Calculated properties

Calculations on N on O's site with added H near the interface of amorphous Al2O3 on amorphous InGaZnO4 (2.5 Å into the amorphous InGaZnO4 from interface 1) with hybrid DFT (HSE06) (remark: one site in one model; the passivant doesn't stay bonded at the defect) yield a total spin magnetic moment (q = +5) of 1 Bohr magnetons and a largest Hirshfeld atomic magnetic moment, on N, in charge state +5 of 0.51 Bohr magnetons.
Calculations on an ordered monolayer of the phosphonic acid C11H25O4P (R-PO(OH)2 → RPO3H* + H*, R = 11-hydroxyundecyl, H* on a surface anion) on unpassivated (110) face of rutile-structured TiO2 (areal density 3.49 nm⁻², 2-molecule supercell) with rev-vdW-DF2 (remark: not checked against measurements; sensitive to the slab's thickness; protons moved, so the layer isn't quite the equation's product) yield a SAM formation energy per molecule vs the unfunctionalized surface and gas-phase precursor (negative if exothermic) of -3.35 eV and an area-normalised energy of reaction between the uncoated substrate and the vapour (negative when exothermic) of -11.7 eV/nm².
With PBEsol on HSE06 geometries, we obtain for a Se atom occupying an O lattice site in monoclinic ZrO2 (charge -1, spin 1/2, on the O site with 3 Zr at a mean 2.09 Å, about C1 symmetry, nucleus: O with 4 Zr at 2.14 to 2.28 Å, 2.14 Å from the atom with the most spin) an isotropic hyperfine parameter a for ¹⁷O of 2.28 MHz, an anisotropic ¹⁷O hyperfine coupling constant b (A∥ = a + 2b) of -5.20 MHz, an electric quadrupole interaction constant eQV_zz/h of O-17 of -0.39 MHz and a spin density integrated over the atom's Voronoi cell of 0.061 electrons.
With r2SCAN on HSE06 geometries, we obtain for Au on Si's site in 4H-SiC (P63mc) (4H polytype, charge +1, spin 1, on the hexagonal site of Si, about Cs symmetry, nucleus: Si with 4 C at 1.86 to 1.89 Å, 3.78 Å from the atom with the most spin, mean of 2 alike) (remark: the ground state is unsure; the isotropic part lacks core polarization) a ²⁹Si isotropic hf coupling (Axx + Ayy + Azz)/3 of 9.42 MHz and a b(²⁹Si) (A∥ = a + 2b) of -0.16 MHz.
Calculations on an In atom (bonded to 5 O; to 6 O without the defect; 2.52 Å from the defect) at an O vacancy (charge +2; the missing O was bonded to 3 In and 1 Ga; nearest metals In at 2.2 Å, In at 2.3 Å, Ga at 2.4 Å, In at 2.5 Å and In at 3.3 Å) in non-crystalline In–Ga–Zn oxide with [In]:[Ga]:[Zn] = 2:1:1 with DFT (r2SCAN) (remark: such values missed their lab check, which had only other elements; a learned potential made the glass) yield a ¹¹⁵In quadrupolar coupling constant C_Q of -143 MHz and an EFG tensor asymmetry of 0.58.
Calculations on the Co-Co pair (Co on Cu's site) in Cu (Fm-3m) (108-site supercell, 4.38 Å apart, on lattice sites 4.37 Å apart, sharing 2 host neighbours, parallel moments) with DFT (r2SCAN) (remark: a lower filling of the d orbitals may be missing) yield an atomic magnetic moment of cobalt of 1.88 Bohr magnetons.
Calculations on polar orthorhombic (Pca21) Hf0.5Zr0.5O2 with Sc on 3.12% of the cation sites and F on 1.56% of the anion sites (stress-free, one quasi-random Zr16Hf15ScO63F cell, single domain, axis 1 the long one and 3 along the polarization as counted from fluorite) with DFT (LDA) (remark: not checked against measurements) yield a piezoelectric strain constant d33 of -2.8 pm/V, a piezoelectric strain constant d31 of -1.1 pm/V, a piezoelectric strain constant d32 of -2.3 pm/V, a piezoelectric strain constant d15 of -1.9 pm/V, a piezoelectric strain constant d24 of 7.9 pm/V and a thin-film piezoelectric coefficient d33,f along c, substrate-clamped of -4.02 pm/V.
Calculations on H2O2 on fluorinated rutile SnO2(110) (4.7 terminal F and 4.7 bridging F per nm²) (coverage 0.78 × 10¹⁴ cm⁻², molecular state) with r2SCAN+rVV10 (remark: the gap nearly closes, so it's sensitive to the cell and method) yield an energy cost of deforming the surface to its adsorbed geometry of 0.11 eV, an E_def(adsorbate) of 0.18 eV, an interaction energy of adsorbate and substrate frozen in their adsorbed geometries of -0.95 eV, a non-local van der Waals contribution to the adsorption energy of -0.16 eV, a ΔE_ZPE on adsorption of 0.07 eV and a highest adsorbate harmonic frequency of 3511 cm-1.
Calculations on one impact of a neutral 25 eV Ne atom on Si(100)-(2×1) surface with all dimers doubly occupied by Cl (one per dimer atom) (vertical incidence, aimed 0.1 Å from the highest Si, line passing 0.75 Å from an Cl at z = +1.9 Å and 0.10 Å from an Si at z = 0 (z up from the top), slab 0 K, at the projectile's peak force) with HSE06 on r2SCAN geometries (remark: not checked against measurements; one trajectory, not a mean) yield a potential energy V (zero for the slab at rest with the projectile far away) of 12.16 eV.
Calculations on the reaction AlI3* → AlI2* + I* on Al-terminated θ-CuAl2(001) precovered with 2.2 acac per nm² (1.83 nm² cell, acac: acetylacetonate) with r2SCAN+rVV10//rev-vdW-DF2 (remark: the same calculation in rev-vdW-DF2 missed its lab check on clean surfaces' barriers; the layer has a lower arrangement that the search missed; the surface itself rearranges; the layer rearranges into a higher form than its reference, and a lower one may exist; the clean surface's cell may differ in width; the clean surface's value is doubtful) yield a transition-state destabilisation relative to the clean surface, both energies referenced to the gas (positive = less stable) of 0.81 eV.
With PBEsol + defect scattering theory, we obtain for one extra Cl atom in RhSi (Pnma) (Si-site kick-out, with the displaced Si kept in the cell) (remark: not checked against measurements; only the initial slope, as a whole at.% may add far less; less reliable, as a host atom has left its site; may depend on the cell's size) a direction-averaged residual resistivity per atomic percent in the dilute limit of 241 μΩ cm per at.%.
With r2SCAN+rVV10, we obtain for the reaction O-Si(NCO)3* + H2O → O-Si(NCO)2(OH)* + HNCO (co-reactant's ligand exchange; following O-H* + Si(NCO)4 → O-Si(NCO)3* + HNCO; the grafted Si is bonded to one O of the surface) on a-SiO2 slab with a surface OH concentration of 4.1 per nm² (slab area 1.45 nm² per cell) (remark: this method missed its lab check on barriers; a higher saddle may lie on the way; one patch of a glass that a learned potential made) an activation energy from the adsorbed state of 0.80 eV, a ΔETS (vs. separated reactants) of 0.23 eV and a reverse barrier from the adsorbed products of 1.17 eV.
With B3LYP-D4/C-PCM, we obtain for the first transition state in the aqueous cleavage of the Sn-O bond of Sn(CH3)(OH)2-OSn(OH)2CH3 (a cluster model of a tin-oxo resist) by H2PO4⁻ (3 further explicit waters, etchant at 1 mol/L, a path on which the metal first binds the new group; at this point: Sn-O forms) an absolute value of the imaginary frequency of 36 cm-1.
Calculations on Ag on Si's site in HfSiO4 (I41/amd) with DD-RSH-CAM yield a dNN(Ag–O) at q = +1 of 1.90 Å, an Ag off-site displacement, q = +1 of 1.13 Å, a dNN(Ag–O) at q = -1 of 1.84 Å, an Ag off-site displacement, q = -1 of 0.58 Å, a dNN(Ag–O) at q = -2 of 1.91 Å and an Ag off-site displacement, q = -2 of 0.62 Å.
With hybrid DFT (HSE06), we obtain for the complex formed by a vacant O site and a C atom occupying an O lattice site in monoclinic HfO2 (P21/c) (4-fold Hf-coordinated O site (mean distance 2.20 Å) and 3-fold Hf-coordinated O site (mean distance 2.08 Å), total magnetic moment 1 μB for q = +1 and 0 μB for q = 0) (remark: one charge is never the lowest (negative U); such values missed their lab check) an emission linewidth at 0 K for electron capture by the +1 charge state of 0.49 eV.
Calculations on La migration by the vacancy mechanism in Ti2AlC (P63/mmc) (on Al's site, paired with a vacancy of Al) with PBEsol on r2SCAN geometries (remark: not checked against measurements) yield a binding energy of the solute–vacancy pair (positive values mean binding) of 0.32 eV.